Calculated properties

Sr<sub>2</sub>GaNbO<sub>6</sub> (strontium gallium niobium oxide) (C2/m); DD-r²SCANH with spin-orbit coupling; excess of the least direct gap over the band gap by DD-r2SCANH 0.00 eV
Mg2PBr (I-42d); DD-r²SCANH with spin-orbit coupling; excess of the least direct gap over the band gap by DD-r2SCANH 0.18 eV
pyrochlore Lu<sub>2</sub>O<sub>7</sub>Sn<sub>2</sub>; DD-r²SCANH with spin-orbit coupling; excess of the least direct gap over the band gap by DD-r2SCANH 0.00 eV
O<sub>2</sub>Te (Fdd2); DD-r²SCANH with spin-orbit coupling; excess of the least direct gap over the band gap by DD-r2SCANH 0.72 eV
Br<sub>12</sub>Ca<sub>7</sub>Hg<sub>5</sub>O<sub>6</sub> (Pm); DD-r²SCANH with spin-orbit coupling; excess of the least direct gap over the band gap by DD-r2SCANH 0.00 eV
2H-LiNbSe2 (P63/mmc); DD-r²SCANH with spin-orbit coupling; excess of the least direct gap over the band gap by DD-r2SCANH 0.60 eV
HO<sub>2</sub>Rh (Pmn2<sub>1</sub>); DD-r²SCANH with spin-orbit coupling; excess of the least direct gap over the band gap by DD-r2SCANH 0.38 eV
Li<sub>2</sub>BeCl<sub>4</sub> (lithium beryllium chloride) (I-4); DD-r²SCANH; excess of the least direct gap over the band gap by DD-r2SCANH 0.06 eV
Cs<sub>2</sub>AuP (cesium gold phosphide) (Cmcm); DD-r²SCANH with spin-orbit coupling; excess of the least direct gap over the band gap by DD-r2SCANH 0.13 eV
SrBeF<sub>4</sub> (strontium beryllium fluoride) (Pna2<sub>1</sub>); DD-r²SCANH with spin-orbit coupling; excess of the least direct gap over the band gap by DD-r2SCANH 0.03 eV
HoI<sub>3</sub>O<sub>9</sub> (R-3); DD-r²SCANH (remark: 4f levels left out); excess of the least direct gap over the band gap by DD-r2SCANH 0.00 eV
Si2B3ON5 (Cm); DD-r²SCANH; excess of the least direct gap over the band gap by DD-r2SCANH 0.15 eV
AlRbSiTe<sub>4</sub> (Ama2); DD-r²SCANH with spin-orbit coupling; excess of the least direct gap over the band gap by DD-r2SCANH 0.00 eV
NaSbBr3F (P-1); DD-r²SCANH with spin-orbit coupling; excess of the least direct gap over the band gap by DD-r2SCANH 0.06 eV
Cs2HgF4 (I4/mmm); DD-r²SCANH with spin-orbit coupling; excess of the least direct gap over the band gap by DD-r2SCANH 1.50 eV
Cu2ZnSiSe4 (Pmn21); DD-r²SCANH with spin-orbit coupling; excess of the least direct gap over the band gap by DD-r2SCANH 0.00 eV
Rb<sub>2</sub>MoSe<sub>4</sub> (rubidium molybdenum selenide) (Pnma); DD-r²SCANH with spin-orbit coupling; excess of the least direct gap over the band gap by DD-r2SCANH 0.00 eV
Ba3Ti3O6(BO3)2 (P-62m); DD-r²SCANH with spin-orbit coupling; excess of the least direct gap over the band gap by DD-r2SCANH 0.44 eV
LuAu<sub>2</sub>ScO<sub>4</sub> (lutetium gold scandium oxide) (P2/m); DD-r²SCANH with spin-orbit coupling; excess of the least direct gap over the band gap by DD-r2SCANH 0.00 eV
Ba2HfZrO6 (P4/mmm); DD-r²SCANH with spin-orbit coupling; excess of the least direct gap over the band gap by DD-r2SCANH 0.14 eV
LiCa4B3N6 (Im-3m); DD-r²SCANH; excess of the least direct gap over the band gap by DD-r2SCANH 0.85 eV
FGeSr (R-3m); DD-r²SCANH with spin-orbit coupling; excess of the least direct gap over the band gap by DD-r2SCANH 0.00 eV
Ag<sub>2</sub>KPS<sub>4</sub> (I-42m); DD-r²SCANH with spin-orbit coupling; excess of the least direct gap over the band gap by DD-r2SCANH 0.32 eV
Li2PbSiO4 (Pmn21); DD-r²SCANH with spin-orbit coupling; excess of the least direct gap over the band gap by DD-r2SCANH 0.07 eV